LAK on r2SCAN geometries run on a-In–Ga–Zn–O with cation ratio In:Ga:Zn = 2:1:1, Ga atom (neighbours O at 1.80, 1.90 and 1.98 Å; nearest metal In at 2.99 Å; 1.69 Å from the defect) with the most spin in its sphere at an O vacancy with one H 3.4 Å away (charge 0; as H on metal; the missing O was bonded to 3 In and 1 Zn; the metals nearest to the vacant site are Ga at 1.7 Å, In at 1.8 Å, In at 2.3 Å, Zn at 2.9 Å and In at 3.6 Å) (remark: not checked against measurements; a learned potential made the glass; the isotropic part lacks core polarization; this form is never the stable one in HSE06) finished: isotropic hyperfine coupling a_iso of gallium-69 = 2490 MHz, ⁶⁹Ga hyperfine tensor eigenvalue closest to zero = 2415 MHz, principal ⁶⁹Ga hyperfine coupling constant of intermediate magnitude = 2419 MHz, principal ⁶⁹Ga hyperfine coupling constant of largest magnitude = 2635 MHz